Computed values

## BaNiSn3 (I4mm), +2% biaxial strain in the (001) plane
HSE results
electronic density of states near the Fermi level (within about 0.2 eV): 0.346 states/eV per atom
strain energy: 7.494 meV per atom
average in-plane stress (σ_xx + σ_yy)/2 (tensile > 0): 2.138 GPa